Computed values

compound	space group	case	theory	electron work function [eV]
PbCu2La2(041) surface	Cmmm, No. 65	-	r2SCAN	2.9
tetragonal Mo2B(211) surface	-	-	r2SCAN	4.7
omega-Al7Cu2Fe(102) surface	-	non-spin-polarized	r2SCAN	4.2
Sc3GeSe2(103) surface	Immm, No. 71	-	r2SCAN	3.4
Y3Ca2Ge3(10-12) surface	P63/mcm, No. 193	-	r2SCAN	3.4
Ag3CuPt4(111) surface	P2/m, No. 10	-	r²SCAN+rVV10	5.1
α-Ta2C(0001) surface	-	-	r2SCAN	5.0
TaCa2O4(001) surface	Pbca, No. 61	-	r2SCAN	2.9
ScRu2Ga	P4/mmm	(111) surface	r2SCAN	4.3
Ni2CoB(010) surface	Pnma, No. 62	-	r2SCAN	4.4
MnCu3	Pm-3m	(111) surface	r2SCAN	4.6
CoEr3I3(001) surface	P21/m, No. 11	non-spin-polarized	r²SCAN+rVV10	3.4
NiLa(010) surface	Cmcm, No. 63	non-spin-polarized	r2SCAN	2.3
Pt3Ni5(110) surface	Cmmm, No. 65	-	r2SCAN	4.6
Pd4AgHg3	P4/mmm	(100) surface	r2SCAN	4.5
TaNb2C2HS(0001) surface	P-3m1, No. 164	-	r2SCAN	6.2